First-principles data

Ga-Zn-O in the amorphous phase (Ga:Zn at. ratio 1:1), O atom (bonded to 2 Ga and 1 Zn at 1.80 to 1.95 Å), pristine, quenched model 6 by r2SCAN with semicore states (remark: such values missed their lab check; a learned potential made the glass) => C_Q (e²qQ/h) of ¹⁷O 5.01 MHz
cubic CaF2, Y–O complex (Y_Ca–O_F), charge state +1, Cs symmetry by r²SCAN => O–Y bond length at the defect 2.297 Å, total spin magnetic moment 1 μ_B